Calculated properties

When the reaction Ni* + Cl* + Hhfac(g) → Ni(hfac)* + HCl(g) at the added Ni atom (originally bonded to 4 Cl) on NiCl2(10-14) slab with one more NiCl2 unit (in-plane supercell area: 1.44 nm2) is calculated with rev-vdW-DF2//r2SCAN+rVV10 (remark: not checked against measurements), the energy of reaction for ligand uptake is -0.47 eV.
We ran r2SCAN-D4/SMD//B3LYP-D4 with 12 explicit outer waters on the aqueous-phase conversion of [GaCl2(H2O)4]⁺ to [GaCl2(OH)(H2O)2] with release of H2O and H⁺ (remark: the same calculation in ωB97M-V/SMD missed its lab check; the method's mean absolute error on like measurements is 2.6 log units) and found that its negative base-10 logarithm of the acid dissociation constant at 25 °C is 0.6.
When a surface O atom (bonded to 2 Si; 1.4 Å below the adsorbate-free surface's top heavy atom) beside reacted H2O2 (split into 2 × OH (on Si)) on (2×1)-reconstructed Si(100) surface with one Si–OH and one Si–H per dimer, all Si–OH on the same side of the row (adsorbed at an areal density of 0.85/nm²) is calculated with r2SCAN ΔSCF on r2SCAN+rVV10 geometries (remark: other products may be lower), the binding energy Eb of the oxygen 1s level with respect to the vacuum level of the surface without adsorbates (calibrated to one measured line) is 535.76 eV.
We ran r2SCAN+rVV10 on perovskite SrTiO3 with 4 Sn for Ti in 8 formula units (one quasi-random cell, stress-free, space group Cc, pseudocubic axes a ≤ b ≤ c) (remark: not checked against measurements; the cell is polar, so this may be a frozen ferroelectric's response; omits the quantum motion that keeps real SrTiO3 non-polar; includes local shifts around the defects) and found that its ionic dipole moment per unit volume from formal charges is 6.0 μC/cm².
We ran DFT (r2SCAN) on the C-Ga pair (C_{Si}–Ga_{Si}) in α-quartz SiO2 (charge -1, C1 symmetry, local vibrational mode: the 5th highest of 5, in a phonon gap) (remark: may lie within the host's longitudinal optical band) and found that its angle between the c axis and the displacement of the defect C atom is 61 deg.
We ran B2GP-PLYP-D3(BJ)//ωB97X-D3(BJ) on the dissociative attachment process e + AlI2 → I⁻ + AlI in the gas phase (remark: not checked against measurements) and found that its thermodynamic energy threshold E_thr at 0 K is -1.21 eV.
We ran one-shot HSE06 on r2SCAN+rVV10 orbitals and geometries on an unsupported 8-cation-layer HfO2 (112) slab cleaved from the tetragonal P42/nmc phase (HF adsorbed on both surfaces at 1 per 36 Å² each, indexed to lattice parameters 3.6, 3.6 and 5.2 Å) (remark: not checked against measurements; it may have no barrier to the lower form; sensitive to the arrangement of H; only metastable; the k-mesh can miss a band edge) and found that its ionization energy averaged over both surfaces is 9.11 eV, its mean of the top- and bottom-surface EAs is 2.98 eV and its calculated Eg (counting any surface states) is 6.13 eV.
When the reaction CH2C(CH2)N* → CH2CN* + CH2* on Ni/Si-terminated NiSi(111) precovered with 13.0 Si per nm² (1.16 nm² cell) is calculated with harmonic transition-state theory on RPBE//rev-vdW-DF2 (remark: the surface itself rearranges), the log10 of the forward rate constant in s⁻¹ at 200 °C is -12.8, the log10 of the forward rate constant in s⁻¹ at 300 °C is -8.3, the log10 of the forward rate constant in s⁻¹ at 400 °C is -5.1 and the log10 of the reverse rate constant in s⁻¹ at 300 °C, per site at unit coverages is -7.2.
We ran LAK on r2SCAN geometries on an O atom (bonded to 4 In; 3.90 Å from the defect) at an O vacancy holding two H (charge +2; as one H on metal and a hydroxyl; the missing O was bonded to 4 In; nearest metals In at 2.1 Å, In at 2.2 Å, In at 2.3 Å, In at 2.3 Å and In at 3.4 Å) in amorphous 10:1:1 indium-gallium-zinc oxide (remark: such values missed their lab check; a learned potential made the glass; the sign means little, as η is near 1) and found that its ¹⁷O quadrupole coupling C_Q (eQV_zz/h) is -2.33 MHz.
When an O atom (neighbours Ga at 1.84 Å (which has 4 O), Ga at 1.84 Å (4 O), Zn at 1.99 Å (4 O)) in amorphous 4:2:3 indium-gallium-zinc oxide (defect-free quenched configuration #3) is calculated with r2SCAN ΔSCF (remark: not checked against measurements; a learned potential made the glass), the EB(O 1s) − ⟨EB(O 1s, defect-free film)⟩ is 0.63 eV.
When the etch step (*Ge)(*Si)Si(OH)2 + H2O(g) → (*Si)Si(OH)3 + *GeH (H2O breaking the Si-Ge back bond; once the site has reacted with 1 H2O) on H/Si0.5Ge0.5(100)-(2×1) at a coverage of one H on each dimer atom (at the Si that starts bonded to O at 1.64, O at 1.65, Si at 2.36 and Ge at 2.40 Å, whose 2.40 Å bond breaks, 1.22 nm² cell) is calculated with rev-vdW-DF2//r2SCAN+rVV10 (remark: r2SCAN+rVV10 missed its lab check on barriers; one random arrangement of the alloy), the ΔE‡ relative to the adsorbed reactants is 1.07 eV, the TS energy relative to isolated reactants is 0.60 eV and the ΔE‡_rev is 1.12 eV.
We ran r2SCAN+rVV10 on one H2 molecule in hydrogenated amorphous carbon (a-C:H) with 36% H (modelled as C96H54) (at one cell's lowest site, centred 2.58 Å from the nearest atom of the undisturbed glass, closest contact H to H 2.43 Å) (remark: not checked against measurements; the glass is a bond-switching model) and found that its solution energy E_sol (gas-phase reference, negative = bound) is -0.16 eV and its ZPE correction to E_sol is 0.05 eV.
We ran B2GP-PLYP-D3(BJ)//ωB97X-D3(BJ) on gaseous RhOF2⁻ (triplet, anion of: difluorooxorhodium) (remark: the singlet is spin-contaminated, so the true gap is probably about twice this) and found that its Eel(S = 0) − Eel(S = 1) is 0.32 eV.
We ran DFT (r2SCAN) on slip by [0001] on (01-10) in hexagonal TaSi2 in P6_222 (glide plane in the 0.66 Å interlayer gap) and found that its magnitude of the slip vector is 6.558 Å.
When a Ga atom (bonded to 4 O at 1.86 to 1.91 Å) in amorphous-phase Ga2O3 (defect-free quenched configuration #4) is calculated with LAK on r2SCAN geometries (remark: such values missed their lab check; a learned potential made the glass; the sign means little, as η is near 1), the ⁷¹Ga quadrupolar coupling constant C_Q is 18.4 MHz.
When atomic F on GaN(0001) with three NH2 and one NH3 per four top Ga atoms (areal density of adsorbates: 0.95 nm⁻²) is calculated with RPBE-D3//r2SCAN+rVV10 (remark: not checked against measurements; the slab has an unscreened polarization field; at best metastable, as a reacted form is lower in r2SCAN+rVV10), the adsorbate binding energy Eb (more negative = stronger binding) is -2.07 eV and the adsorption energy using one-half the total energy of free F2 as the zero is -1.09 eV.
When breaking of the H–O bond of surface-bound OH, giving H* and O*, on Rh(111) predosed to 9.9 O per nm² (periodic surface cell of 1.01 square nanometres) is calculated with r2SCAN+rVV10//rev-vdW-DF2 (remark: the same calculation in rev-vdW-DF2 missed its lab check on clean surfaces' barriers; the layer rearranges into a higher form than its reference, and a lower one may exist; the search may have missed a lower arrangement of the layer; the products may have a lower form, or attract; the slab's lower magnetic state isn't used), the Ea of the reverse step, with the products adsorbed apart as the reference is 0.70 eV.
We ran r2SCAN-D4//ωB97X-D3(BJ) on the reactant complex (RC) for Si(OCH3)3(CH2CH2CH3) + Si(OH)2(OSiH3)2 → Si(OCH3)2(CH2CH2CH3)(OSi(OH)(OSiH3)2) + CH3OH (gas phase) (singlet; second reactant: a molecular model of a geminal silanol; surface modeled: silica) (remark: not checked against measurements) and found that its H_rel (298 K, separated reactants as zero) is -50.4 kJ mol⁻¹.
We ran PBE0-D3(BJ)//ωB97X-V on gaseous Ru(cymene) (cymene: p-cymene) (remark: the singlet is spin-contaminated, so the true gap may be twice this) and found that its singlet energy relative to the triplet is 31.7 kJ mol⁻¹.
We ran r2SCAN-D4//ωB97X-D3(BJ) on the reaction TaCl(NH2)(g) + e⁻ → TaCl(g) + NH2⁺(g) + 2e⁻ (remark: not checked against measurements; a ground state's spin is unsure) and found that its thermodynamic energy threshold E_thr at 0 K is 15.88 eV.
When polar o-Hf0.5Zr0.5O2 with 6.25% of the cations replaced by Al and 1.56% of the O sites left vacant as compensation (Hf15Zr15Al2O63 SQS (one configuration), (111) film, in-plane strain 0% biaxial, single domain, long axis labelled 1, polarization axis labelled 3 with its sense taken from the fluorite parent) is calculated with r2SCAN+rVV10 (remark: not checked against measurements), the C44 is 73 GPa, the C55 is 59 GPa and the C66 is 102 GPa.
We ran DFT-PBEsol on cubic GaAs in F-43m (uniaxial tension along [100] superimposed on a constant hydrostatic pressure of 4 GPa, other stress components relaxed, stress and strain relative to the hydrostatic state) (remark: not checked against measurements) and found that its ideal tensile strength (first maximum of the true stress) is 20.2 GPa and its engineering strain at the peak of the tensile stress–strain curve is 27.5 %.
We ran r2SCAN+rVV10 on rev-vdW-DF2 geometries on an ordered monolayer of the phosphonic acid C11H23O3P (R-PO(OH)2 → RPO3H* + ½ H2, R = undec-10-enyl) on bare Mo(110) (remark: this kind of calculation missed its lab check) and found that its SAM packing density with the lowest energy per adsorbate (3.58 vs 4.09 vs 4.77) is 4.77 molecules/nm².
We ran DFT-PBEsol on the fcc Ir(111) / 1 atomic plane of hcp Ru(0001) / fcc Ir(111) junction (listed from the bottom up, strained by up to 0.4%, close-packed rows parallel, the two leads twinned) (remark: the same calculation in r2SCAN missed its lab check; an idealized interface) and found that its adhesion energy of the Ru/upper Ir interface is 6.07 J/m^2.